Computed values

Task: estimate the r2SCAN meta-GGA result for WRe3ON7H4 [Pm, monoclinic].
Answer: magnetization M 0.00 Bohr magnetons per atom

Q: What does r²SCAN+rVV10 give for Na2Sr3NdCuZn4Si5 [P63mc, hexagonal] (remark: 4f moments left out)?
A: The magnetization M is 0.00 Bohr magnetons per atom.

Task: estimate the r2SCAN meta-GGA result for Ti3CN [P3112, trigonal].
Answer: magnetization M 0.00 Bohr magnetons per atom

Task: estimate the DFT-LDA result for Rb2BaSiO4 [C2/m, monoclinic].
Answer: magnetization M 0.00 Bohr magnetons per atom

Q: What does r²SCAN+rVV10 give for 4H-carborundum?
A: The magnetization M is 0.00 Bohr magnetons per atom.

Task: estimate the r2SCAN meta-GGA result for Zr2N2Te [P-3m1].
Answer: magnetization M 0.00 Bohr magnetons per atom

Task: estimate the r2SCAN meta-GGA result for SrY2Zr6N9 [R-3m].
Answer: magnetization M 0.00 Bohr magnetons per atom

Task: estimate the r2SCAN meta-GGA result for magnesium indate (MgIn2O4) [P4122, tetragonal].
Answer: magnetization M 0.00 Bohr magnetons per atom

Q: What does DFT (PBEsol) give for NdNiGe [Pnma, orthorhombic] (remark: 4f moments left out)?
A: The magnetization M is 0.00 Bohr magnetons per atom.

Q: What does r2SCAN meta-GGA give for Ac3Th5O14 [R-3m, rhombohedral] (remark: the magnetic order is undecided)?
A: The magnetization M is 0.04 Bohr magnetons per atom.

Task: estimate the r2SCAN meta-GGA result for C14 YMg2.
Answer: magnetization M 0.00 Bohr magnetons per atom

Q: What does r2SCAN meta-GGA give for Nb3Ir5 [Fmm2, orthorhombic]?
A: The magnetization M is 0.00 Bohr magnetons per atom.

Q: What does r²SCAN+U+rVV10 give for TiWO2(PO4)2 [P4/n, tetragonal]?
A: The magnetization M is 0.00 Bohr magnetons per atom.

Task: estimate the r2SCAN meta-GGA result for NbMoPS2 [Pnma, orthorhombic].
Answer: magnetization M 0.00 Bohr magnetons per atom

Q: What does HSE06 hybrid DFT give for Cu2MgBeAl2Te4Se2 [P2]?
A: The magnetization M is 0.00 Bohr magnetons per atom.

Task: estimate the r2SCAN meta-GGA result for AgZn3GaS5 [P1].
Answer: magnetization M 0.00 Bohr magnetons per atom

Q: What does r2SCAN meta-GGA give for ThMn2B2C [I4/mmm]?
A: The magnetization M is 0.00 Bohr magnetons per atom.

Q: What does r²SCAN+rVV10 give for RbCu2I3 [Pnma, orthorhombic]?
A: The magnetization M is 0.00 Bohr magnetons per atom.

Task: estimate the r²SCAN+rVV10 result for Ti3(BO3)4 [R-3, rhombohedral].
Answer: magnetization M 0.00 Bohr magnetons per atom

Q: What does r2SCAN meta-GGA give for ordered HfTa0.5Nb0.5C2 [Imma, orthorhombic]?
A: The magnetization M is 0.00 Bohr magnetons per atom.

Q: What does r²SCAN+rVV10 give for Er2RhSi3 [P63/mmc, hexagonal] (remark: 4f moments left out)?
A: The magnetization M is 0.00 Bohr magnetons per atom.

Task: estimate the r2SCAN meta-GGA result for Rh2ZnTe [I4/mmm, tetragonal].
Answer: magnetization M 0.00 Bohr magnetons per atom

Task: estimate the HSE06 hybrid DFT result for Ga3SeS2 [Cmcm].
Answer: magnetization M 0.00 Bohr magnetons per atom

Q: What does r²SCAN+rVV10 give for Rb2Au [P-3m1, trigonal] (remark: the magnetic order is undecided)?
A: The magnetization M is 0.13 Bohr magnetons per atom.

Q: What does r2SCAN meta-GGA give for Ba2Sc4Pt3Sb4S2 [P-4m2, tetragonal]?
A: The magnetization M is 0.00 Bohr magnetons per atom.

Task: estimate the r2SCAN meta-GGA result for HfTa2Co2CuInSnGe [P3m1, trigonal].
Answer: magnetization M 0.00 Bohr magnetons per atom

Q: What does r²SCAN+rVV10 give for La2PbBi [Cmcm, orthorhombic]?
A: The magnetization M is 0.00 Bohr magnetons per atom.

Q: What does r²SCAN+rVV10 give for Cs2In2Sb3 [C2/m, monoclinic]?
A: The magnetization M is 0.00 Bohr magnetons per atom.

Task: estimate the r2SCAN meta-GGA result for cristobalite-type boron orthophosphate [I-4, tetragonal].
Answer: magnetization M 0.00 Bohr magnetons per atom

Task: estimate the r²SCAN+rVV10 result for Cs3RbPtTe [Pmn21].
Answer: magnetization M 0.00 Bohr magnetons per atom

Task: estimate the r2SCAN meta-GGA result for Na2Tl2V2O7 [P-3].
Answer: magnetization M 0.00 Bohr magnetons per atom

Task: estimate the r2SCAN meta-GGA result for HfTaB4 [Immm, orthorhombic].
Answer: magnetization M 0.00 Bohr magnetons per atom